| compound | symmetry | theory | plasma frequency [eV] | rms Fermi velocity [×10⁵ m/s] | resistivity times mean free path [×10⁻¹⁶ Ω m²] | lowest plasma frequency [eV] | highest plasma frequency [eV] | resistivity times mean free path along best axis [×10⁻¹⁶ Ω m²] |
|---|---|---|---|---|---|---|---|---|
| CrMnP2 | Pmc21 | r²SCAN | 2.80 | 3.04 | 19.7 | 2.38 | 3.29 | 15.3 |